crystal	symmetry	case	theory	remark	result
AlCu	C2/m	randomly distributed Al vacancies, 3.0 defects per 100 lattice sites, i.e. 6% of the Al sublattice	GGA-PBEsol	-	minimum Al–Al nearest-neighbor distance 2.77 Å; smallest separation between any aluminum atom and its nearest copper neighbour 2.33 Å; minimum Cu–Cu nearest-neighbor distance 2.43 Å
AlRe2	I4/mmm	randomly distributed Al vacancies, 6.2 defects per 100 lattice sites, i.e. 19% of the Al sublattice	GGA-PBEsol	a cell changed shape, which a film might not allow	minimum Al–Al nearest-neighbor distance 2.91 Å; smallest separation between any aluminum atom and its nearest rhenium neighbour 2.57 Å; minimum Re–Re nearest-neighbor distance 2.52 Å